Calculations on YAl3C3 (P63/mmc) with r²SCAN yield a highest zone-centre vibrational wavenumber excluding the longitudinal-optical (LO) shift of 854 cm^-1. Calculations on Nb5Si3 (P63/mcm) with r²SCAN yield a highest zone-centre vibrational wavenumber excluding the longitudinal-optical (LO) shift of 437 cm^-1. Calculations on InPd₂Ca (P6₃/mmc, hexagonal) with r²SCAN yield a highest zone-centre vibrational wavenumber excluding the longitudinal-optical (LO) shift of 208 cm^-1. With r2SCAN+U, we obtain for Mn5O8 (C2/m) a highest zone-centre vibrational wavenumber excluding the longitudinal-optical (LO) shift of 694 cm^-1. With r²SCAN, we obtain for In₂GeSe (I4̄2d, tetragonal) a highest zone-centre vibrational wavenumber excluding the longitudinal-optical (LO) shift of 244 cm^-1.